DFT results

An isolated sheet of HfTaSn2S8 (+0.75% biaxial strain in its plane) was studied in DFT (LDA), where its work function equals 6.03 eV.

Within DFT-PBE, an isolated sheet of ordered Mo0.75W0.25Te2 is found to have a work function of 4.53 eV.

Within DFT (LDA), a sheet of HfMoS4 (+0.75% biaxial strain in its plane) is found to have a work function of 6.39 eV.

Within DFT (LDA), a sheet of VS2 is found to have a work function of 5.69 eV.

Within DFT-r2SCAN, an isolated sheet of ZrSnSe4 (-0.75% biaxial strain in its plane) is found to have a work function of 6.11 eV.

Within DFT-r2SCAN, a sheet of Ge2PbC3 (remark: doubtful) is found to have a work function of 4.12 eV.

Within DFT-r2SCAN, an isolated sheet of HfTaSe2Te2 (remark: doubtful) is found to have a work function of 4.43 eV.

Within DFT (LDA), an isolated sheet of ReMoO6 (remark: doubtful) is found to have a work function of 6.36 eV.

An isolated sheet of TiTe2 was studied in WC, where its work function equals 4.90 eV.

Within vdW-DF-cx, a sheet of VPt2S6 (on the lattice of VPt2Se6) is found to have a work function of 6.04 eV.

Within DFT-PBE, an isolated sheet of Re3S4Se2 (on the lattice of W3S4Se2) (remark: doubtful) is found to have a work function of 4.13 eV.

Within DFT-PBEsol, an isolated sheet of MnCrS2Br2 (on the lattice of CoCrS2Br2) is found to have a work function of 5.01 eV.

An isolated sheet of HfZrSe2Te2 was studied in DFT-PBE, where its work function equals 4.84 eV.

An isolated sheet of MoS2 (-1% biaxial strain in its plane) was studied in r2SCAN+rVV10, where its work function equals 5.86 eV.

An isolated sheet of MoReS4 was studied in DFT-PBEsol, where its work function equals 4.52 eV.

An isolated sheet of SnCuO2 (+1.2% uniaxial strain in its plane, at right angles to a shortest lattice vector) was studied in DFT-PBE, where its work function equals 5.16 eV.

An isolated sheet of TaMoS4 (+0.5% uniaxial strain in its plane, at right angles to a shortest lattice vector) was studied in PBE+SOC, where its work function equals 5.94 eV.

An isolated sheet of FeCrO4 was studied in DFT-PBE, where its work function equals 7.02 eV.

An isolated sheet of PdTiMoSe6 was studied in DFT-r2SCAN (remark: doubtful), where its work function equals 5.52 eV.

A sheet of SrSnSe2Te was studied in rev-vdW-DF2 (remark: doubtful), where its work function equals 5.68 eV.

An isolated sheet of WAsBr (-0.5% biaxial strain in its plane) was studied in DFT (LDA), where its work function equals 4.68 eV.

Within DFT-PBEsol, an isolated sheet of HfZrVSe6 (+2% biaxial strain in its plane) is found to have a work function of 5.47 eV.

Within DFT (LDA), an isolated sheet of VSSe (remark: doubtful) is found to have a work function of 5.91 eV.

Within DFT (LDA), an isolated sheet of VSe2 is found to have a work function of 5.24 eV.